According to B3LYP-D4/C-PCM, the second transition state in the aqueous cleavage of the Si-H bond of Si(GeH3)3-H (a cluster model of SiGe) by OH⁻ with N(CH3)4⁺ (3 further explicit waters, etchant at 1 mol/L, its parts already together, associative path; at this point: Si-H breaks and H transfer) has a Si(central)–H(leaving) bond length of 2.194 Å and an imaginary frequency (absolute value) of 652 cm^-1.